DFT results

## a-HfO2 with a surface OH coverage of 6.7 per nm², reaction O-[C3H9Si]* + GaCl3 → O-GaCl2* + [C3H9Si]Cl at a full inhibitor layer of (dimethylamino)trimethylsilane (bound by SiMe3(NMe2) + H* → SiC3H9* + C2H7N; 2.5 per nm²), at a gas pressure of 10 Pa, in a 1.19 nm² simulation cell
transition-state theory on ωB97M-V//r²SCAN+rVV10 results
remark: not checked against measurements; one patch of a glass that a learned potential made; with estimated vibrations
log10 of the first-order rate constant for reaction of the adsorbed species, in s⁻¹, at 250 °C: -6.7

## H/O/TiN(111) with a full O layer on the next-layer N sites and an H:O ratio of 1:3, H sitting on O, reaction O-[C6H11]* + HfCl4 → O-HfCl3* + [C6H11]Cl at a full inhibitor layer of 3-hexyne (bound by hexyne + H* → C6H11*; 3.1 per nm²), less one molecule per cell,, at a gas pressure of 10 Pa, in a 1.62 nm² simulation cell
transition-state theory on rev-vdW-DF2//r²SCAN+rVV10 results
remark: not checked against measurements; from a constrained structure, not a true saddle; with estimated vibrations
log10 of the first-order rate constant for reaction of the adsorbed species, in s⁻¹, at 250 °C: -24.2